Computed values

NaBa$_4$B$_3$N$_6$ [Im$\bar{3}$m, #229]
functional: r²SCAN
static dielectric constant: 16.6

mullite-type Bi$_2$Al$_4$O$_9$
functional: r²SCAN
ρ: 6.21 g/cc
decomposition energy (negative if stable): -27 meV/atom
E$_{coh}$: 5.63 eV/atom
experiment: density = 6.12 g/cm³

Ag8Ga7SbSe8S8 [P1], (1-21) surface
functional: r²SCAN
surface formation energy: 0.34 J/m2

orthorhombic Ga2Sc3Tc [Cmmm, No. 65]
functional: r²SCAN
Wulff shape elongation: 1.03
flatness of the equilibrium crystal shape: 1.23
area fraction of the dominant facet family in the Wulff shape: 25 %
weighted surface energy γ̄ (Wulff shape): 1.54 J/m2
formation energy ΔE$_f$ for a 5 nm crystallite: -0.368 eV/atom
sphericity of the Wulff shape: 0.94

FeTaSe3 [P21/m]
functional: r²SCAN+rVV10
largest local moment: 2.71 μ_B
magnetic polarization J: 0.00 T
magnitude of the spin polarization at the Fermi level: 0.00 %
E(lowest non-FM order) − E(FM): -140 meV per magnetic atom

Co$_7$Ni$_3$ [Amm2, #38], P$_{\mathrm{i}}$
functional: r²SCAN
V(host + one P atom) − V(host): 16.5 Å3
change in total magnetization of the cell upon insertion of one P atom: -1.73 μ_B

Hf$_2$ZrNi$_4$Si$_4$ [Immm, #71], Al$_{\mathrm{i}}$
functional: r²SCAN
remark: with the framework broken
interstitial aluminum binding energy: -3.19 eV

Co$_2$Nb$_4$Te$_{13}$ [C2/m, #12]
functional: r²SCAN+rVV10
computed band gap: 0.00 eV